tetragonal Sr2ZnO2I2 (space group I4/mmm, tetragonal) / EV93 / effective mass of electrons: 0.39 mₑ
orthorhombic Zr2BN (space group Cmcm, orthorhombic), (001) slab, 6.4 Å thin film / hybrid DFT (HSE06) / calculated VBM–CBM gap: 0.00 eV
KNaZnSe2, thin (001)-oriented layer, around 8 Å in thickness, indices relative to the ordered structure's axes, outermost Se exchanged for O / HISS / ionization energy: 4.73 eV
MgCuInTe3 (space group Cm), (010) surface, 4.4 Å film / DFT (PBEsol) / calculated minimum direct band gap: 1.315 eV
orthorhombic Sc5Si2Te (space group Fmmm, orthorhombic), neutral Te antisite on the Sc site (9-fold site), cell size N_atoms = 32 / DFT (LDA) / mean density of states in a window of roughly ±0.4 eV centred on EF: 1.110 states/eV per atom
WAlO4 (space group P21/c), (010) surface, 9.0 Å film / DFT (r2SCAN) / E_vac − EF: 4.78 eV
ScCuGe (space group P-62m), (10-10) surface, 5.6 Å film / vdW-DF / mean density of states in a window of roughly ±0.2 eV centred on EF: 0.407 states/eV per atom
monoclinic H6AlO4I (space group C2/c, monoclinic) / SOGGA / calculated width of the largest electronic gap close to EF: 4.212 eV / calculated occupied-unoccupied gap: 4.212 eV
cubic SnPtGe (space group F-43m, cubic), (110) slab, 6.6 Å thin film / WC (remark: doubtful: it includes the strain energy of another functional's geometry) / surface energy: 0.83 J/m^2
Al2O3 (space group P21/c), (010) surface, 6.0 Å film / mBEEF (remark: doubtful: it includes the strain energy of another functional's geometry) / surface energy: 1.02 J/m^2 [measured: Al2O3 (phase not stated): mean surface energy 0.905 J/m² (face)]
trigonal Ga3Al3N4P2 (space group P3m1, trigonal), neutral Ga antisite on the P site (site 1 of 2), 36-atom simulation cell, with respect to the elemental phases / DFT (LDA) (remark: doubtful: it includes the strain energy of another functional's geometry) / ΔEf: 1.51 eV
gamma-MoC (space group P-6m2, hexagonal), Rh at the Mo position, site fraction 1/18 / DFT (r2SCAN) / mean density of states in a window of roughly ±0.4 eV centred on EF: 0.233 states/eV per atom
monoclinic HfTiV2O8 (space group Pm, monoclinic) / PET-OMat-S (machine-learned potential) / bulk modulus: 82 GPa
orthorhombic NiTi2O5 (space group Cmcm, orthorhombic), (001) slab, 14.8 Å thin film / DFT (r2SCAN) / ionization energy: 4.93 eV
hexagonal ScCr6Ge6 (space group P6/mmm, hexagonal), (10-11) slab, 3.8 Å thin film / hybrid DFT (HSE06) (remark: doubtful: it includes the strain energy of another functional's geometry) / surface energy: 1.68 J/m^2
Y4CoCu3 (space group Pmm2), Pd substituting for Cu (site 3 of 3), 1 in 12 / DFT (r2SCAN) / a: 3.768 Å / b-axis length: 4.377 Å / cell length c: 10.21 Å / average bond length at the dopant site (9 nearest neighbors): 2.898 Å / lattice volume change on a per-atom basis: 0.348 %
tetragonal Fe3Co2Pd (space group P4/mmm, tetragonal), (101) slab, 10.4 Å thin film / r²SCAN+rVV10 / magnetization M: 2.19 μB per atom
monoclinic Au6Ag15Zn10Ni2 (space group Cm, monoclinic), close dopant pair / DFT (PBEsol) (remark: doubtful) / pair interaction energy E_int (negative values indicate attraction): 0.208 eV
CaIrO3-type NaCoF3 / hybrid DFT (HSE06) / largest local spin magnetic moment μ_spin: 2.732 μB [measured: NaCoF3 (Pnma): ordered moment 3.4 μB (for Co, 4.2 K)]
tetragonal Rh2Zn (space group I4/mmm, tetragonal), (001) slab, 10.9 Å thin film / DFT (PBEsol) / E_vac − EF: 5.23 eV
triclinic RbHSeO4 (space group P1, triclinic) / hybrid DFT (HSE06) / calculated width of the largest electronic gap close to EF: 6.012 eV / calculated occupied-unoccupied gap: 6.012 eV
rhombohedral FrNa2Cu3P2 (space group R-3m, rhombohedral), Rb at the Fr position, site fraction 1/4 / r²SCAN+SOC (remark: doubtful: it includes the strain energy of another functional's geometry) / substitutional energy: -0.07 eV
orthorhombic La3Pt3Ni (space group Imm2, orthorhombic) / HSE12s / calculated VBM–CBM gap: 0.00 eV
monoclinic Lu2Ti2O7 (space group C2/m, monoclinic) / DFT (PBEsol) / calculated width of the largest electronic gap close to EF: 3.657 eV / calculated occupied-unoccupied gap: 3.657 eV